Computed values

Compound	Space group	Functional	Formation energy [eV per atom]
WMoN2	P-6m2	RPBE	-0.06
WVC2	P-6m2, #187	DFT-PBEsol	-0.17